Computed values

| crystal | space group | method | formation enthalpy [eV per atom] |
|---|---|---|---|
| CuAg4 | P4/nmm | r2SCAN meta-GGA | 0.03 |
| TlInNpCl<sub>6</sub> | P4<sub>2</sub>nm, #102 | r²SCAN+U | -1.65 |